Task: estimate the PET-OMat-S (machine-learned potential) result for ZrCuSn (P63mc) (remark: without LO-TO splitting).
Answer: top zone-centre optical mode 208 1/cm

Q: What does GFN1-xTB (tight binding) give for Cu7Si (Fm-3m) (+1% strain along the [110] axis, no transverse cell relaxation) (remark: without LO-TO splitting)?
A: The top zone-centre optical mode is 162 1/cm.

Task: estimate the DFT (LDA) result for SrMoF6 (P312) (remark: without LO-TO splitting).
Answer: top zone-centre optical mode 633 1/cm

Q: What does DFT-PBEsol give for rutile-type ZrO2 (remark: without LO-TO splitting)?
A: The top zone-centre optical mode is 768 1/cm.
Experimentally, ZrO2 (monoclinic, P21/c) has a highest zone-centre phonon of 757 cm⁻¹ (highest Raman-active mode, Raman spectroscopy).